First-principles data

With r2SCAN+rVV10 with HSE06 band edges, we obtain for BaSiO3 (001)/LiI (110) a ΔE_v (film relative to the substrate) of -1.75 eV and a ΔE_c (film relative to the substrate) of -0.258 eV.
Calculations on MgBr2 (0001)/Cs2TeCl6 (111) with r2SCAN+rVV10 with HSE06 band edges yield a ΔE_v (film relative to the substrate) of -1.26 eV and a ΔE_c (film relative to the substrate) of 1.01 eV.
Calculations on Y2MoO6 (100)/Cu2CdSnS4 (001) with r2SCAN+rVV10 with HSE06 band edges yield a ΔE_v (film relative to the substrate) of -1.57 eV and a ΔE_c (film relative to the substrate) of 0.687 eV.
With r2SCAN+rVV10 with HSE06 band edges, we obtain for SrCl2 (111)/Li2O (111) a ΔE_v (film relative to the substrate) of -2.74 eV and a ΔE_c (film relative to the substrate) of -2.76 eV.